Computed values

## Al<sub>2</sub>SbP (P-4m2, No. 115)
r2SCAN+rVV10 results
calculated E<sub>g</sub>: 0.90 eV